Simulation summary

## Au2 Co3 Ta2 in R3̄m, neutral interstitial cobalt, supercell of 28 atoms
r2SCAN meta-GGA results
largest displacement of a host atom: 0.145 Å

## Ni3Ti-type TiPt₃, beryllium replacing platinum (site 2 of 2), 1 in every 24 substituted
r2SCAN meta-GGA results
unit-cell parameter a: 5.534 Å
unit-cell parameter c: 9.023 Å
average distance from the dopant site to its 12 nearest neighbors: 2.744 Å
volume change per atom: -0.834 %

## K2Na3AuO4 in C2/m, neutral Na vacancy (site 1 of 2), 30-atom cell, from the pure elements
DFT (PBEsol) results
E_form: 2.93 eV

## Rh1 Sn1 Zr1 in P6̄2c, bismuth replacing tin, 1 in every 12 substituted
r2SCAN meta-GGA results
unit-cell parameter a: 7.350 Å
unit-cell parameter c: 7.357 Å
average distance from the dopant site to its 4 nearest neighbors: 2.757 Å
volume change per atom: 0.657 %

## Mo1 Nb7 in I4/mmm
MACE-MPA-0 (machine-learned potential) results
average volume per atom: 17.8 Å³/atom

## Au6 Cs1 Fr1 Se4 in C2/m
r2SCAN meta-GGA results
hole effective mass mh* harmonically averaged over directions: 0.633 m_e
shear modulus (VRH average): 5.20 GPa
Hill-averaged Young's modulus: 13.74 GPa
ΔH_mix relative to FrAu₃Se₂ (P3̄m1) and CsAu₃Se₂ (P3̄m1): 0.178 meV atom⁻¹
νH: 0.321
polycrystalline P-wave velocity: 1.565 km/s

## Al5 In1 Sc6 in C2/m, gallium replacing aluminum (site 3 of 3), 1 in every 10 substituted
r2SCAN meta-GGA results
average DOS within approximately ±0.4 eV of the Fermi level: 0.503 states/eV per atom

## A15 V₃Sn in Pm3̄n, rhodium replacing tin, 1 in every 8 substituted
DFT (PBEsol) results
average DOS within approximately ±0.4 eV of the Fermi level: 1.260 states/eV per atom

## ScCrO3 in Pnma, (001) surface, 10.0 Å film
DFT (PBEsol) results
remark: not the ground state
electron affinity: 3.50 eV

## Al2 Ni1 Pd3 Zr2 in P3m1, neutral aluminum vacancy (next to 3 Ni and 3 Pd), supercell of 32 atoms
r2SCAN meta-GGA results
average outward movement of the atoms coordinating the defect site: 0.000 Å
largest displacement of a host atom: 0.053 Å

## Al1 Co1 Mn2 in F4̄3m, indium replacing aluminum, 1 in every 8 substituted
B1WC results
calculated energy gap between occupied and unoccupied states: 0.000 eV
total magnetization of the cell: 64 μB
largest single-site spin moment (m_max): 3.675 μB

## Ag1 Pt1 Y2 in P4/mmm
SG4 results
average DOS within approximately ±0.4 eV of the Fermi level: 0.693 states/eV per atom

## Sb3 Se8 V1 in R3̄m, 2D slab, thickness of 2 layers
DFT-LDA results
largest single-site spin moment (m_max): 0.911 μB

## TiNi3Zn2 in P-3m1, (10-10) surface, 7.1 Å film
HSE06 hybrid DFT results
average DOS within approximately ±0.2 eV of the Fermi level: 0.467 states/eV per atom

## (101̄0)-oriented Hf1 Mn1 Sb2 surface in P3̄m1, 6.9-Å-thick slab
HSE06 hybrid DFT results
work function φ: 4.73 eV

## Br2 Lu1 S2 Sc1, 2D slab
HSE06 hybrid DFT results
ionisation energy: 7.46 eV

## Ge1 N2 Si1 V4 in P6̄m2
r2SCAN+D3(BJ)-ATM+SOC results
average DOS within approximately ±0.2 eV of the Fermi level: 0.816 states/eV per atom

## (100)-oriented gamma-tellurium dioxide surface in P2₁2₁2₁, 4.3-Å-thick slab
DFT (PBEsol) results
electron affinity: 2.62 eV

## Fe1 Ir7 in I4/mmm, cobalt replacing iron, 1 in every 4 substituted
r2SCAN meta-GGA results
average DOS within approximately ±0.4 eV of the Fermi level: 0.832 states/eV per atom
spin polarisation near the Fermi level: 1.37 %
total magnetization of the cell: 1.448 μB
largest single-site spin moment (m_max): 3.332 μB

## Gd2 Nb1 O8 Ta1 in P2
SevenNet-l3i5 (machine-learned potential) results
average volume per atom: 13.0 Å³/atom

## Mg1 Mn2 Se6 Zn3 in P6̄2m
DFT (PBEsol) results
average DOS within approximately ±0.4 eV of the Fermi level: 0.109 states/eV per atom
spin polarisation near the Fermi level: 34.72 %
largest single-site spin moment (m_max): 4.112 μB

## Cu1 Ga4 In1 Se8 in P4̄2m, arsenic replacing selenium (next to 1 Cu and 2 Ga), 1 in every 16 substituted
DFT (PBEsol) results
calculated energy gap between occupied and unoccupied states: 0.000 eV

## F2 Sr2 Te2 Zn1 in P4̄m2, indium replacing zinc, 1 in every 4 substituted
r2SCAN+rVV10 results
calculated largest energy gap near the Fermi level: 1.250 eV
calculated energy gap between occupied and unoccupied states: 0.000 eV

## Co4 Rh3 Ti1 in Pmm2
DFT (PBEsol) results
formation energy from the elements: -0.11 eV/atom

## (0001)-oriented Al4 Co2 Ir1 surface in R3̄m, 12.9-Å-thick slab
vdW-DF results
work function φ: 4.39 eV

## Ga1 Rh7 in Fm3̄m, cadmium replacing gallium, 1 in every 4 substituted
TM results
remark: doubtful: it includes the strain energy of another functional's geometry
substitution energy: 1.64 eV

## (001)-oriented Mo1 Nb2 W8 surface in C2/m, 20.5-Å-thick slab
DFT (PBEsol) results
work function φ: 4.03 eV

## (100)-oriented Rh1 Ta1 surface in Pmma, 20.4-Å-thick slab
r2SCAN+rVV10 results
work function φ: 4.52 eV

## Ge1 Ni5 in Cmmm
DFT (PBEsol) results
remark: without LO-TO splitting
highest-frequency Γ mode without LO–TO splitting: 296 1/cm

## Ga1 In1 S5 Te1 in P1
DFT (PBEsol) results
remark: doubtful: it relaxed to a cell whose proportions differ from the given one's by over 8%
formation energy from the elements: -0.32 eV/atom

## H4 K4 Mo5 O23 Se2 in C2, nitrogen replacing oxygen (site 1 of 24), 1 in every 46 substituted
r2SCAN meta-GGA results
total magnetization of the cell: 1.001 μB
largest single-site spin moment (m_max): 0.648 μB

## (112̄0)-oriented C2 Ti1 V2 surface in R3̄m, 10.3-Å-thick slab
MACE-MPA-0 (machine-learned potential) results
surface energy σ: 2.90 J/m²